Computed values

HISS+SOC run on GaAl3P3As, (11-20) thin film, about 10 Å thick (on the ordered crystal's own axes), with Sb for the outermost As finished: EA = 3.70 eV
PBEsol run on NbRh5In4 (P4/mmm), (110) surface plane, 8.6 Å film finished: specific surface energy = 1.58 J m⁻²
r2SCAN run on CoGe2, (100) film, about 7 Å thick, with Pt for the outermost Co finished: electronic density of states near the Fermi level (within about 0.2 eV) = 0.491 states/eV per atom
N12 run on Ag2Zn8Ga (C2/m), (100) surface plane, 20.1 Å film (remark: doubtful: it includes the strain energy of another functional's geometry) finished: specific surface energy = 1.10 J m⁻²
r2SCAN run on MnVP2O8F2 (P-1) finished: largest atomic spin magnetic moment = 3.423 μB
r2SCAN run on NaLi2AgI4 (Aem2) finished: formation energy per atom = -1.24 eV atom⁻¹
PBEsol+DMFT run on FePt2, (10-10) thin film, about 13 Å thick, with Cr for the outermost Fe finished: calculated E_gap = 0.00 eV
PET-MAD-S 1.6 (machine-learned potential) run on TaAu5 (C2/m), (100) surface plane, 11.9 Å film finished: specific surface energy = 1.03 J m⁻²